DFT results

Formula & Symmetry & System & Method & Remark & Result \\
\hline
germanium disulfide(010) surface & Fdd2 & thickness t = 15.0 Å & PET-OMAD-S (machine-learned potential) & - & surface energy 0.3 J m-2 \\
V5Mo7(100) surface & C2/m & thickness t = 12.9 Å & r2SCAN+SOC & doubtful: it includes the strain energy of another functional's geometry & surface energy 3.0 J m-2 \\
VNi2Zn & P4/mmm & Zn-site Al, sublattice concentration 1/8 & OFR2 & - & density of states N(E) averaged over approximately E_F ± 0.4 eV 0.721 states/eV per atom \\
titanium monotelluride & P4/nmm & neutral Te vacancy, Ti-rich limit, 32-atom supercell & BEEF-vdW & doubtful: it includes the strain energy of another functional's geometry & defect formation energy 1.0 eV \\
AuCuAl & Ama2 & Au-site Pd, sublattice concentration 1/12 & HSE12s & - & density of states N(E) averaged over approximately E_F ± 0.4 eV 0.220 states/eV per atom \\
Sr2PtNiO6 & R-3 & Sr-site Na, sublattice concentration 1/6 & PBEsol & - & density of states N(E) averaged over approximately E_F ± 0.4 eV 0.704 states/eV per atom \\
CdZn3S2Se2(010) surface & Cm & thickness t = 5.9 Å & LDA & - & electron affinity χ 3.8 eV \\
Sc2CoAl3 & P63/mmc & neutral Al antisite on the Co site, supercell of 36 atoms & PBEsol & - & density of states N(E) averaged over approximately E_F ± 0.4 eV 0.742 states/eV per atom \\
Zr2Ti2CrN5 & I4mm & - & PET-OMat-S (machine-learned potential) & not the ground state & average volume per atom 11 Å^3/atom \\
MgAgCu2 & I-4m2 & (100) surface, 9.6 Å film & r²SCAN & - & calculated band gap 0.0 eV \\
ordered OsSi0.25Ge0.75 & R3 & - & PBEsol & - & orientationally averaged effective hole mass (harmonic average) 1.010 m₀; Hill-averaged shear modulus G_H 76.21 GPa; isotropic Young's modulus in the Voigt–Reuss–Hill (VRH) scheme 204.2 GPa; max. Γ phonon freq. (computed cell) 452.8 cm⁻¹; median of the energy distribution of optical transitions 2.352 eV; mixing energy relative to OsGe and OsSi in the P213 structure 8.944 meV/atom \\
Ag2CuTaTe4 & P-42m & - & PBEsol & - & m_e* 0.94 m₀ \\